DFT results

Task: estimate the r2SCAN result for RuLa3 [Pnma].
Answer: energy below which phonons contribute half of the electrical resistivity at 77 K 6.3 meV

Task: estimate the r2SCAN result for Al5Ag2Sr [Immm].
Answer: energy below which phonons contribute half of the electrical resistivity at 77 K 11 meV

Q: What does r2SCAN give for Nb15Hf [Pm-3m]?
A: The energy below which phonons contribute half of the electrical resistivity at 77 K is 11 meV.

Q: What does PBEsol+SOC give for Tl2Li5 [R-3m]?
A: The energy below which phonons contribute half of the electrical resistivity at 77 K is 5.4 meV.

Q: What does r2SCAN give for AlScGe [Cmcm]?
A: The energy below which phonons contribute half of the electrical resistivity at 77 K is 18 meV.

Q: What does r2SCAN give for LaZnSn [P63/mmc]?
A: The energy below which phonons contribute half of the electrical resistivity at 77 K is 12 meV.

Task: estimate the r2SCAN result for Zr4SrSe8 [R-3m].
Answer: energy below which phonons contribute half of the electrical resistivity at 77 K 7.9 meV

Task: estimate the r2SCAN result for Y8Si11 [Imm2].
Answer: energy below which phonons contribute half of the electrical resistivity at 77 K 16 meV

Task: estimate the r2SCAN result for PrNiGa [Pnma].
Answer: energy below which phonons contribute half of the electrical resistivity at 77 K 10 meV

Q: What does PBEsol+SOC give for Ta5Sb4 [I4/m]?
A: The energy below which phonons contribute half of the electrical resistivity at 77 K is 12 meV.

Task: estimate the r2SCAN result for Ni2SbTe2 [P63/mmc].
Answer: energy below which phonons contribute half of the electrical resistivity at 77 K 10 meV

Q: What does r2SCAN give for 1T-CoTe2?
A: The energy below which phonons contribute half of the electrical resistivity at 77 K is 9.3 meV.